First-principles data

Crystal & System & Functional & Remark & Ratio of the out-of-plane polarization in the middle of the film to that of the bulk [%] \\
\hline
slab of Pca2_1 Hf$_{0.5}$Zr$_{0.5}$O$_{2}$(111) in contact on both sides with the (111) surface of short-circuited iridium electrodes & 6 cation planes thick, ordered alloy, fcc Ir strained to fit the film, abrupt single-domain model, polarization counted from cubic fluorite, with 1 O removed for each outermost cation at its top interface, polarized away from the top interface & r2SCAN+rVV10 & not checked against measurements & 120 \\